Task: estimate the LDA result for a sheet of Hf2Te3S3 (space group Pm) (3 layers) (remark: doubtful).
Answer: WF 5.1 eV